Calculated properties

Sn₂MgGeO₄ (space group Cm, #8) / rev-vdW-DF2 / shortest distance from Sn to its first shell of neighbours 2.114 Å / longest distance from Sn to its first shell of neighbours 2.362 Å